At the DFT-PBEsol level, Al2 Cu2 Y1 Zr1 [No. 187] (on the lattice of YZrCu2Ga2) (remark: without LO-TO splitting) shows a highest-frequency Γ mode without LO–TO splitting of 341 1/cm.

At the DFT-HSE06 level, CaCO3 [Imm2] (remark: doubtful: two programs disagree under PBEsol) shows a theoretical band-gap energy of 6.60 eV.

According to DFT-r2SCAN, Li1 Lu2 O6 Ru1 [No. 14] (-2.4% uniaxial strain along [010]) (remark: without LO-TO splitting) has a highest-frequency Γ mode without LO–TO splitting of 696 1/cm.

According to PET-OMAD-S (machine-learned potential), Ti1 Zn10 Zr1 [No. 12] has a ΔEf of -0.17 eV/atom.